formula	space group	system	theory	remark	result
gaseous Ni(EtCp)	-	name: (ethylcyclopentadienyl)nickel	CCSD(T)//ωB97X-D3(BJ)	not checked against measurements; a ground state's spin is unsure	adiabatic electron affinity 0.70 eV; anion vertical detachment energy 0.99 eV
gas-phase reaction InEt2(hmds) + H2O → InEt(hmds)(OH) + C2H6	-	hmds: bis(trimethylsilyl)amido	transition-state theory on CCSD(T)//PBE0-D3(BJ)	not checked against measurements; the barrier from the reactants' complex may be much higher	log10 of the rate per molecule in s⁻¹ under 100 Pa of the co-reactant (200 °C) -4.9; log10 of the rate per molecule in s⁻¹ under 100 Pa of the co-reactant (300 °C) -3.7; log10 of the rate per molecule in s⁻¹ under 100 Pa of the co-reactant (400 °C) -2.8
oxygen vacancy with incorporated sulfur near the interface between amorphous HfO2 and the amorphous InGaZn4O7 beneath it	-	0.2 angstroms inside the HfO2 (amorphous) from interface 1	DFT-HSE06	one site in one model	net spin moment (charge state +3) 1 μB; length of the S atom's shortest bond, to O (charge state +3) 1.574 Å; intrinsic atomic orbital (IAO) charge of the S atom (charge state +3) 0.40 e; largest Hirshfeld spin of one atom, on S (charge state +3) 0.54 μB
Ru2NbAl	Fm-3m	relaxed using the r2SCAN functional	r2SCAN + SOC	its Fermi surface is small, so slight doping could change this greatly; it has a gap, or nearly one, in some functional, so may be no metal	product ρλ of resistivity and mean free path (constant mean free path) 224 ×10⁻¹⁶ Ω m²
Al(CH3)2Cl + AlH(CH3)2 → AlH(CH3)Cl + Al(CH3)3 (gas-phase ligand exchange)	-	-	r2SCAN-D4//ωB97X-D3(BJ)	not checked against measurements	reaction enthalpy at 298 K 4.7 kJ/mol
the gas-phase reaction P(SH)3 → P(SH)2 + SH	-	-	a collision-limit estimate on CCSD(T)//PBE0-D3(BJ)	not checked against measurements	log10 of an upper bound on the high-pressure rate constant in s⁻¹ (200 °C) -9.2; log10 of an upper bound on the high-pressure rate constant in s⁻¹ (300 °C) -4.5; log10 of an upper bound on the high-pressure rate constant in s⁻¹ (400 °C) -1.1
bare Mo(110) surface	-	reaction Mo(CO)6 → Mo(CO)5* + CO* at a full inhibitor layer of trimethoxy(phenyl)silane (bound by SiPh(OMe)3 → SiC9H13O3* + ½ H2; 1.3 per nm²), 1.54 nm² supercell	r2SCAN+rVV10	not checked against measurements; from a constrained structure, not a true saddle	transition-state energy (relative to the separated reactants) -3.57 eV; shift of the transition-state energy by the inhibitor (inhibited less uninhibited surface, each at its best site) 1.75 eV
amorphous InGaZnO_x (In/Ga/Zn molar ratio 10/1/1)	-	H atom (of a hydroxyl; nearest O at 0.985 and 1.95 Å; its O has Zn at 2.08 Å (which has 4 O), In at 2.18 Å (5 O), In at 2.35 Å (6 O)) at interstitial H (charge +1; as a hydroxyl; nearest metals In at 2.5 Å, In at 2.7 Å, Zn at 2.7 Å, In at 2.9 Å and In at 3.1 Å)	HSE06 on r2SCAN geometries	such values missed their lab check, which had only other elements; a learned potential made the glass	quadrupole coupling C_Q of ²H 0.241 MHz; field-gradient asymmetry η 0.04
the reaction Ni(CH2CHCH2)Cp(g) + SiH4(g) → NiSi(s) + 8/5 CpH(g) + 11/5 H2(g)	-	-	r2SCAN+rVV10//rev-vdW-DF2	this method missed its lab check, putting depositions too far uphill	electronic reaction energy -1.24 eV; reaction free energy with each gas at 1 bar (200 °C) -2.33 eV; reaction free energy with each gas at 1 bar (300 °C) -2.53 eV; reaction free energy with each gas at 1 bar (400 °C) -2.74 eV
gaseous IrMeCl3	-	name: trichloro(methyl)iridium	ωB97M-V//ωB97X-D3(BJ)	not checked against measurements	vertical ionization energy 9.42 eV; adiabatic ionization energy 8.97 eV; vertical electron affinity 3.09 eV
a bilayer of α-In2Se3-type Ga2Se3 (fourfold side down) on α-In2Se3-type Ga2Se3 (fourfold side up) sliding from AcBbA BcCaB to AcBbA CaAbC stacking	-	sites lettered from the bottom, anions in capitals	DFT (LDA)	not checked against measurements; a change to the β form may be easier than sliding	sliding barrier 15.71 meV per unit cell; sliding barrier per area 1.300 meV/Å²
amorphous Ga2O3	-	O atom (neighbours Ga at 1.88 Å (which has 5 O), Ga at 1.90 Å (5 O), Ga at 1.95 Å (5 O); H at 2.21 Å; 2.21 Å from the defect) at interstitial H (charge 0; as H on metal; nearest metals Ga at 1.8 Å, Ga at 2.5 Å, Ga at 2.5 Å, Ga at 2.8 Å and Ga at 3.0 Å)	LAK on r2SCAN geometries	a learned potential made the glass; this form is never the stable one in HSE06	isotropic ¹⁷O hyperfine coupling -49.7 MHz; principal ¹⁷O hyperfine value (smallest in size) -38.1 MHz; principal ¹⁷O hyperfine value (middle in size) -38.3 MHz; principal ¹⁷O hyperfine value (largest in size) -72.8 MHz
hydroxylated monoclinic ZrO2 (-111) surface with a bridging OH density of 4.5 nm⁻²	-	reaction [C6H6N]* + Ru(tmm)(CO)3 → [C6H6N]Ru(tmm)(CO)2* + CO (Ru(tmm)(CO)3 = tricarbonyl(trimethylenemethane)ruthenium) at a full inhibitor layer of aniline (bound by aniline + OH* → C6H6N* + H2O; 2.3 per nm²), less one molecule per cell,, 1.33 nm² supercell	r2SCAN+rVV10	not checked against measurements	reaction energy (from the separated reactants to the adsorbed products) 0.57 eV
bare W(110) surface	-	reaction Mo(NMe2)4 → C8H23MoN4* + H* (by C-H scission; Mo(NMe2)4 = tetrakis(dimethylamido)molybdenum) at a full inhibitor layer of butanethiol (bound by BuSH → C4H9* + S* + ½ H2; 2.7 per nm²), cell footprint 1.48 nm², gas pressure set to 10 Pa	transition-state theory on r2SCAN+rVV10	not checked against measurements; with estimated vibrations	Arrhenius activation energy of the reaction from the adsorbed state (250 °C) 1.22 eV; log10 of the prefactor of the reaction from the adsorbed state in s⁻¹ (250 °C) 8.6; log10 of the rate constant of the reaction from the adsorbed state in s⁻¹ (250 °C) -3.1; log10 of the reverse rate constant in s⁻¹ (250 °C) 3.2; log10 of the reaction probability per collision (250 °C) -13.5
Si(100) 2×1 with both atoms of every dimer bearing one Br	-	etch step (*Si)2SiBr2 + HBr(g) → (*Si)SiBr3 + *SiH (HBr breaking the Si-Si back bond; once the site has reacted with 1 HBr), 1.18 nm² surface cell	transition-state theory on ωB97M-V//r2SCAN+rVV10	r2SCAN+rVV10 missed its lab check on barriers; a lower path may exist; includes the strain of a crowded layer	log10 of the rate of crossing the barrier in s⁻¹ (from the gas at 1 Torr, per free site, 25 °C) -28.3; log10 of the rate of crossing the barrier in s⁻¹ (from the gas at 1 Torr, per free site, 250 °C) -15.2; log10 of the rate of crossing the barrier in s⁻¹ (from the gas at 1 Torr, per free site, 600 °C) -8.1; log10 of the rate constant of crossing the barrier in s⁻¹ (from the adsorbed state, 25 °C) -22.6; log10 of the rate constant of crossing the barrier in s⁻¹ (from the adsorbed state, 250 °C) -8.1
gaseous HfMe(NMe2)	-	name: (dimethylamido)(methyl)hafnium	CCSD(T)//ωB97X-D3(BJ)	not checked against measurements; more diffuse functions might bind the anion more	anion vertical detachment energy 0.21 eV